{"formula": "Zr5Al3", "sg": "I4/mcm", "case": "-0.75% uniaxial strain along [001]", "xc": "DFT-r2SCAN", "atomic volume [A^3/atom]": 20.5}
{"formula": "Pd2GeSi", "sg": "P21", "xc": "vdW-DF3-opt1", "remark": "doubtful: it relaxed to a cell whose proportions differ from the given one's by over 8%", "atomic volume [A^3/atom]": 15.2}
{"formula": "tetragonal SnAuCo2", "sg": "P4/mmm, no. 123", "case": "+2% biaxial (100) strain at constant perpendicular cell length", "xc": "PBEsol+SOC", "DOS within ~0.2 eV of EF [states/eV per atom]": 0.891, "highest spin magnetic moment among all atomic sites [μB]": 0.683, "largest single-atom μ_orb (magnitude) [μB]": 0.033}
{"formula": "tetragonal Pt2UP2", "sg": "P4/nmm, no. 129", "xc": "DFT-PBEsol", "remark": "doubtful", "magnetic moment per atom [μB/atom]": 0.50}
{"formula": "Co3Cu8", "sg": "C2/m", "xc": "DFT-PBEsol", "mean distance d_avg of the 12 nearest atoms from the Cu site [Å]": 2.506}
{"formula": "rhombohedral B5P2BiSb2", "sg": "R3m, no. 160", "xc": "DFT-PBEsol", "DOS within ~0.2 eV of EF [states/eV per atom]": 0.060}
{"formula": "tetragonal CuRuMg2", "sg": "P4/mmm, no. 123", "xc": "r2SCAN-L", "DOS within ~0.2 eV of EF [states/eV per atom]": 0.451, "mean magnitude of the group velocity on the Fermi surface [10⁵ m/s]": 4.539}
{"formula": "Nb6FeBi2", "sg": "P-62m", "case": "-4.5% biaxial strain in the (11-20) plane", "xc": "MS-B86bl", "DOS within ~0.2 eV of EF [states/eV per atom]": 0.776}
{"formula": "trigonal PbFeTeO6", "sg": "P312, no. 149", "xc": "PET-OMat-S (machine-learned potential)", "remark": "doubtful: it relaxed to a cell whose proportions differ from the given one's by over 8%", "single-crystal elastic constant C44 [GPa]": 46.63, "ν_VRH": 0.270, "aggregate compressional wave velocity VP [km/s]": 4.840, "polycrystalline shear wave velocity [km/s]": 2.715, "θD^el [K]": 377.2}
{"formula": "WNbTe4", "case": "two-dimensional (2D) nanosheet, uniaxial ΔL/L0 = +0.5% along the in-plane direction orthogonal to a shortest lattice vector", "xc": "DFT-r2SCAN", "length of lattice vector a [Å]": 3.622, "lattice parameter b [Å]": 6.304, "mean nearest-neighbor separation [Å]": 2.747, "distance between the outermost atomic planes [Å]": 3.771, "minimum first-shell distance around Nb [Å]": 2.785, "longest Nb bond length in the first coordination shell [Å]": 2.832}
{"formula": "trigonal SnMg2Te3", "sg": "P-3m1, no. 164", "xc": "DFT-HSE06", "remark": "doubtful: the gap is so narrow that the bands may be crossed or inverted", "theoretical minimum vertical band gap [eV]": 1.343}
{"formula": "ThCr2Si2-type Co2NpSi2", "xc": "DFT-PBEsol", "remark": "not the ground state", "magnetic moment per atom [μB/atom]": 0.75}